[optB86b-vdW] an 8-layer stack of MoSe2 in AbA BcB CaC AbA BcB CaC AbA BcB stacking, sites lettered from the bottom, anions in capitals (remark: not checked against measurements): spacing between the facing atomic planes of layers 1 and 2 (from the bottom) = 3.167 Å, spacing between the facing atomic planes of layers 2 and 3 (from the bottom) = 3.169 Å, spacing between the facing atomic planes of layers 3 and 4 (from the bottom) = 3.170 Å, spacing between the facing atomic planes of layers 4 and 5 (from the bottom) = 3.171 Å, spacing between the facing atomic planes of layers 5 and 6 (from the bottom) = 3.170 Å, spacing between the facing atomic planes of layers 6 and 7 (from the bottom) = 3.169 Å
[PBE0-D3(BJ)//ωB97X-D3(BJ)] gaseous SF2Br, name: bromodifluorosulfur: adiabatic ionization energy = 8.12 eV
[HSE06] monoclinic indium gallium zinc oxide (InGaZnO4) in P2/m, chromium dopant on a gallium site (CrGa), Ga and Zn ordered in rows, charge +1, spin 1, about Cs symmetry, nucleus: O with 1 Cr at 1.75 Å and 2 Zn at 2.04 Å, 1.75 Å from the atom with the most spin: net p spin on the atom (in its PAW sphere) = -0.021 electrons
[r2SCAN ΔSCF on r2SCAN+rVV10 geometries] am-Al2O3 with a surface OH concentration of 7.2 per nm², C atom (bonded to H, C and N; 2.2 Å above the adsorbate-free surface's top heavy atom) of intact adsorbed imidazole, surface concentration Γ = 0.90 nm⁻² (remark: not checked against measurements; one small patch, and a learned potential made the glass; the surface is metastable, as it has a lower form): core-level C 1s binding-energy shift (relative to C bonded to H, C and N in gaseous imidazole, 1.37 and 1.37 Å from its heavy neighbours) = 0.63 eV, initial-state part of the C 1s shift (relative to C bonded to H, C and N in gaseous imidazole, 1.37 and 1.37 Å from its heavy neighbours) = 1.48 eV, final-state (screening) part of the C 1s shift (relative to C bonded to H, C and N in gaseous imidazole, 1.37 and 1.37 Å from its heavy neighbours) = -0.85 eV
[ωB97M-V/SMD//B3LYP-D4] the aqueous cleavage of the B-N bond of B(OH)2-NHBH2 (a cluster model of boron nitride) by HF with H3O⁺, 3 further explicit waters, etchant at 1 mol/L, its parts already together, associative path (remark: this method missed its lab check; the change with temperature is unreliable): Gibbs energy barrier at 80 °C (largest rise from the reactants or any minimum reached first) = 69.6 kJ/mol, log10 of the Eyring rate per bond in s⁻¹ (80 °C, 1 mol/L of preassociated etchant) = 2.6
[harmonic transition-state theory on RPBE//rev-vdW-DF2] CH3C(C)CH2 + O → CH3C(C)CH + OH reaction with all species adsorbed on Mo(110): log10 of the forward rate constant in s⁻¹ (200 °C, per site at unit coverages) = 0.1, log10 of the forward rate constant in s⁻¹ (300 °C, per site at unit coverages) = 2.3, log10 of the forward rate constant in s⁻¹ (400 °C, per site at unit coverages) = 3.9, log10 of the backward rate constant in s⁻¹ (300 °C, per site at unit coverages) = 7.1
[r2SCAN-D4//ωB97X-D3(BJ)] the gas-phase dissociative ionization e⁻ + RhHCl → RhCl + H⁺ + 2 e⁻ (remark: not checked against measurements): thermochemical threshold energy at 0 K = 16.28 eV
[optB88-vdW//rev-vdW-DF2] orthorhombic hafnium monosilicide (HfSi) in Pnma, (110) surface plane, outer planes as cut: Hf/Si/Si/Hf at depths of 0.0/0.4/0.7/1.2 Å, axes: 6.9 × 3.8 × 5.2 Å (remark: not checked against measurements): surface energy = 1.88 J/m²
[r2SCAN-D4//ωB97X-D3(BJ)] gaseous MoCl4(NEtMe)⁺, singlet, cation of: tetrachloro(ethylmethylamido)molybdenum (remark: the ion is at best metastable): electronic energy of the triplet relative to the singlet = 0.55 eV
[HSE06] O-vacancy defect with H and F added, near the a-Al2O3/a-InGaZnO4 heterointerface, 2.0 Å into the a-Al2O3 from interface 1 (remark: one site in one model): net spin moment (charge state +2) = 0.00 μB
[transition-state theory on r2SCAN+rVV10] Si0.5Ge0.5(100)-(2×1), with one H on each dimer atom, reaction Ge-H* + Si2H6 → Ge-SiH2(SiH3)* + H2, 1.22 nm² cell, gas at 10 Pa (remark: this method missed its lab check on sticking probabilities; one random arrangement of the alloy): log10 of the prefactor of the reaction from the adsorbed state in s⁻¹ (250 °C) = 12.1, log10 of the rate constant of the reaction from the adsorbed state in s⁻¹ (250 °C) = -6.9
[r2SCAN] amorphous InGaZnO_x (In/Ga/Zn molar ratio 5/1/6), O vacancy (charge +1; the missing O was bonded to 1 In and 3 Zn; nearest metals In at 1.6 Å, Zn at 2.0 Å, Zn at 2.2 Å, Zn at 2.6 Å and Zn at 3.0 Å) (remark: not checked against measurements; a learned potential made the glass; this form is never the stable one in HSE06): standard deviation of the whole ESR pattern from In, Ga and H hyperfine splittings = 268.7 mT, standard deviation of the whole ESR pattern from In, Ga and H hyperfine splittings (without the nucleus that adds most) = 8.3 mT, participation ratio of the spin (as a share of a cell of about 160 atoms) = 0.061